| compound | symmetry | case | theory | remark | result |
|---|---|---|---|---|---|
| Ag3CuIn(100) slab | Pnma, orthorhombic | 10.5 Å slab | r2SCAN+D3(BJ)-ATM | doubtful: it includes the strain energy of another functional's geometry | surface energy γ 1.3 J/m2 |
| Sc3InTi2Zn2N2 | Fmmm | - | DFT-PBEsol | - | D(E) averaged from about 0.4 eV below to about 0.4 eV above E_F 0.638 states/eV per atom |
| CaIn2Ni | - | (001)-cut slab, ~8 Å thick | DFT-PBEsol | - | work function Φ 3.9 eV |
| In8Sn3(100) slab | C2/m, monoclinic | 15.3 Å slab | HSE12 | - | calculated band gap 0.0 eV |